First-principles data

formula  method  ΔE_coh (AFQMC − DFT) [eV/atom]
CrVO4-type InPO4  AFQMC on cohesion (against r2SCAN)  0.00